First-principles data

C3Hf2Ta2 (space group R-3m, #166) (spin-orbit: if heavy) was studied in the Boltzmann equation for a metal (on r2SCAN's electron-phonon coupling, with PBEsol's spin-orbit correction), where its electron-phonon resistivity ρ_e-ph at T = 300 K equals 22.27 micro-ohm cm, its r2SCAN electron-phonon resistivity at 300 K in the lowest-resistivity direction, including any SOC correction equals 22.24 micro-ohm cm, its resistivity along the most resistive direction divided by that along the least resistive (r²SCAN, any spin-orbit correction included) equals 1.00, its electron mean free path λ at 300 K (r2SCAN, with any SOC correction) equals 10.2 nm, its Drude relaxation time at 300 K (r2SCAN, with any spin-orbit correction) equals 15.9 fs and its r2SCAN resistivity of a square wire of width 8 nm at 300 K, including any spin-orbit correction equals 47.8 micro-ohm cm.
AlSiW (space group Fdd2, #43) (spin-orbit: if heavy) was studied in the Boltzmann equation for a metal (on r2SCAN's electron-phonon coupling, with PBEsol's spin-orbit correction), where its electron-phonon resistivity ρ_e-ph at T = 300 K equals 34.10 micro-ohm cm, its r2SCAN electron-phonon resistivity at 300 K in the lowest-resistivity direction, including any SOC correction equals 29.09 micro-ohm cm, its resistivity along the most resistive direction divided by that along the least resistive (r²SCAN, any spin-orbit correction included) equals 1.45, its electron mean free path λ (300 K) equals 5.5 nm, its Drude relaxation time at 300 K (r2SCAN, with any spin-orbit correction) equals 12.8 fs and its r2SCAN resistivity of a square wire of width 8 nm at 300 K, including any spin-orbit correction equals 47.9 micro-ohm cm.
Within the Boltzmann equation for a metal (on r2SCAN's electron-phonon coupling, with PBEsol's spin-orbit correction), Ta5W2 (space group I4/mmm, #139) (spin-orbit: if heavy) is found to have an electron-phonon resistivity ρ_e-ph at T = 300 K of 14.85 micro-ohm cm, a r2SCAN electron-phonon resistivity at 300 K in the lowest-resistivity direction, including any SOC correction of 13.16 micro-ohm cm, a resistivity along the most resistive direction divided by that along the least resistive (r²SCAN, any spin-orbit correction included) of 1.52, an electron mean free path λ (300 K) of 4.8 nm, a Drude relaxation time at 300 K (r2SCAN, with any spin-orbit correction) of 6.9 fs and a r2SCAN resistivity of a square wire of width 8 nm at 300 K, including any spin-orbit correction of 20.1 micro-ohm cm.
InTe8Zr4 (space group P-3m1, #164) (spin-orbit: if heavy) was studied in the Boltzmann equation for a metal (on r2SCAN's electron-phonon coupling, with PBEsol's spin-orbit correction), where its electron-phonon resistivity ρ_e-ph at T = 300 K equals 135.19 micro-ohm cm, its r2SCAN electron-phonon resistivity at 300 K in the lowest-resistivity direction, including any SOC correction equals 94.68 micro-ohm cm, its resistivity along the most resistive direction divided by that along the least resistive (r²SCAN, any spin-orbit correction included) equals 9.87, its electron mean free path λ at 300 K (r2SCAN, with any SOC correction) equals 3.8 nm, its Drude relaxation time at 300 K (r2SCAN, with any spin-orbit correction) equals 10.0 fs and its r2SCAN resistivity of a square wire of width 8 nm at 300 K, including any spin-orbit correction equals 125.9 micro-ohm cm.
Within phonons alone in r2SCAN, at 300 K, C2GaNb4 (space group P63/mmc, #194) (spin-orbit: if heavy) is found to have an electron-phonon resistivity ρ_e-ph at T = 300 K of 20.89 micro-ohm cm and an electron mean free path λ at 300 K (r2SCAN, with any SOC correction) of 11.6 nm.
Fe7Ni2 (space group C2/m) was studied in phonons alone in PBEsol, with the spins held in order, at 300 K, where its electron-phonon resistivity ρ_e-ph at T = 300 K equals 7.44 micro-ohm cm and its electron mean free path due to electron-phonon scattering at 300 K equals 23.8 nm.
Within the Boltzmann equation for a metal (on r2SCAN's electron-phonon coupling, with PBEsol's spin-orbit correction), NaTe6Zr3 (space group P-31m, #162) (spin-orbit: if heavy) is found to have an electron-phonon resistivity ρ_e-ph at T = 300 K of 90.69 micro-ohm cm, a r2SCAN electron-phonon resistivity at 300 K in the lowest-resistivity direction, including any SOC correction of 62.58 micro-ohm cm, a resistivity along the most resistive direction divided by that along the least resistive (r²SCAN, any spin-orbit correction included) of 14.27, an electron mean free path λ at 300 K (r2SCAN, with any SOC correction) of 4.6 nm, a Drude relaxation time at 300 K (r2SCAN, with any spin-orbit correction) of 9.4 fs and a r2SCAN resistivity of a square wire of width 8 nm at 300 K, including any spin-orbit correction of 84.9 micro-ohm cm.
Within phonons alone in PBEsol, with the spins held in order, at 300 K, Mn2Pd5Zn (space group Cmmm, #65) is found to have an electron-phonon resistivity ρ_e-ph at T = 300 K of 5.00 micro-ohm cm and an electron mean free path due to electron-phonon scattering at 300 K of 36.0 nm.
Within the Boltzmann equation for a metal (on r2SCAN's electron-phonon coupling, with PBEsol's spin-orbit correction), Sc5OsZn4 (space group R-3m) (spin-orbit: if heavy) is found to have an electron-phonon resistivity ρ_e-ph at T = 300 K of 29.42 micro-ohm cm, a r2SCAN electron-phonon resistivity at 300 K in the lowest-resistivity direction, including any SOC correction of 28.57 micro-ohm cm, a resistivity along the most resistive direction divided by that along the least resistive (r²SCAN, any spin-orbit correction included) of 1.09, an electron mean free path λ (300 K) of 5.6 nm, a Drude relaxation time at 300 K (r2SCAN, with any spin-orbit correction) of 12.7 fs and a r2SCAN resistivity of a square wire of width 8 nm at 300 K, including any spin-orbit correction of 48.8 micro-ohm cm.
Co8FeZr3 (space group P-4m2, #115) was studied in phonons alone in PBEsol, with the spins held in order, at 300 K, where its electron-phonon resistivity ρ_e-ph at T = 300 K equals 55.97 micro-ohm cm and its electron mean free path due to electron-phonon scattering at 300 K equals 4.4 nm.
Within phonons alone in r2SCAN, at 300 K, Sc3Ni2Zn3 (space group Cmcm) (spin-orbit: if heavy) is found to have an electron-phonon resistivity ρ_e-ph at T = 300 K of 48.64 micro-ohm cm and an electron mean free path λ at 300 K (r2SCAN, with any SOC correction) of 3.2 nm.
Within the Boltzmann equation for a metal (on r2SCAN's electron-phonon coupling, with PBEsol's spin-orbit correction), LiSn2Te3 (space group P-3m1) (spin-orbit: if heavy) is found to have an electron-phonon resistivity ρ_e-ph at T = 300 K of 99.86 micro-ohm cm, a r2SCAN electron-phonon resistivity at 300 K in the lowest-resistivity direction, including any SOC correction of 96.62 micro-ohm cm, a resistivity along the most resistive direction divided by that along the least resistive (r²SCAN, any spin-orbit correction included) of 1.11, an electron mean free path λ at 300 K (r2SCAN, with any SOC correction) of 3.0 nm, a Drude relaxation time at 300 K (r2SCAN, with any spin-orbit correction) of 5.0 fs and a r2SCAN resistivity of a square wire of width 8 nm at 300 K, including any spin-orbit correction of 126.1 micro-ohm cm.
LaPd5 (space group P6/mmm, #191) (spin-orbit: if heavy) was studied in phonons alone in r2SCAN, at 300 K, where its electron-phonon resistivity ρ_e-ph at T = 300 K equals 47.74 micro-ohm cm and its electron mean free path λ (300 K) equals 3.4 nm.
CGaMoNb (space group P63mc, #186) (spin-orbit: if heavy) was studied in phonons alone in r2SCAN, at 300 K, where its electron-phonon resistivity ρ_e-ph at T = 300 K equals 36.50 micro-ohm cm and its electron mean free path λ at 300 K (r2SCAN, with any SOC correction) equals 3.7 nm.
Nb3AlC2 (space group P63/mmc) (spin-orbit: if heavy) was studied in phonons alone in r2SCAN, at 300 K, where its electron-phonon resistivity ρ_e-ph at T = 300 K equals 57.93 micro-ohm cm and its electron mean free path λ at 300 K (r2SCAN, with any SOC correction) equals 6.3 nm.
Within phonons alone in r2SCAN, at 300 K, Ca4InRh (space group F-43m, #216) (spin-orbit: if heavy) is found to have an electron-phonon resistivity ρ_e-ph at T = 300 K of 84.87 micro-ohm cm and an electron mean free path λ at 300 K (r2SCAN, with any SOC correction) of 4.9 nm.